Simulation summary

| formula | symmetry | case | method | result |
|---|---|---|---|---|
| GaIr7 | Fm-3m, no. 225 | neutral vacant Ga site, Ga-rich environment, 32 atoms per supercell | SevenNet-0 (machine-learned potential) | formation energy 2.48 eV |
| Zn2MoHf2 | Cmmm, no. 65 | Ti substitutional on Mo, 1/7 substitution | DFT (PBEsol) | density of states within about 0.4 eV of the Fermi level 0.811 states/eV per atom |